First-principles data

Calculations on a short-circuited TiN(111)/ZrO$_2$(001)/TiN(111) capacitor with a polar Pca2_1 film and Ti-terminated electrodes (8 cation planes thick, rock-salt TiN strained to fit the film, abrupt single-domain model, polarization counted from cubic fluorite, with 1/2 O removed for each outermost cation at its top interface, polarized away from the top interface) with RPBE on r2SCAN+rVV10 geometries (remark: not checked against measurements) yield an E$_z$ in the film (+z along the out-of-plane polarization) of -1.0 MV/cm.